Within PET-OMat-S (machine-learned potential), Zn3Zr4Ti (space group P4/mmm, no. 123) is found to have a minimum optical phonon frequency ω_min at the Γ point (imaginary modes negative) of 65.28 1/cm.

Within HISS, CV2 (space group P-3m1) (-2.4% uniaxial strain along [11-20]) is found to have a minimum optical phonon frequency ω_min at the Γ point (imaginary modes negative) of 226.3 1/cm.

Within PET-OMat-S (machine-learned potential), CuIrLaCa (space group P3m1, no. 156) is found to have a minimum optical phonon frequency ω_min at the Γ point (imaginary modes negative) of 75.32 1/cm.

Within DFT (PBEsol), LaAcCs2S3O (space group Pm, no. 6) is found to have a minimum optical phonon frequency ω_min at the Γ point (imaginary modes negative) of 38.74 1/cm, an average high-frequency dielectric constant of 4.607 and a long-wavelength index of refraction (isotropic average) of 2.147.

Within DFT (PBEsol), Pb2CsFrF6 (space group Fm-3m, no. 225) (under biaxial strain of -2.4% in the (111) plane, other dimensions fixed) is found to have a minimum optical phonon frequency ω_min at the Γ point (imaginary modes negative) of -77.14 1/cm.

LiBa2O3 (space group Immm, no. 71) was studied in HSE06 hybrid DFT, where its minimum optical phonon frequency ω_min at the Γ point (imaginary modes negative) equals -473.7 1/cm.

NaTaOCl4 (space group C2) (-2.4% biaxial strain in the (100) plane) was studied in r²SCAN+D3(BJ), where its minimum optical phonon frequency ω_min at the Γ point (imaginary modes negative) equals 33.30 1/cm.

Zr2Si2TeSe (space group P4mm, no. 99) ((110) biaxial strain, ε = +2%) was studied in PET-OMAD-S (machine-learned potential), where its minimum optical phonon frequency ω_min at the Γ point (imaginary modes negative) equals 85.09 1/cm.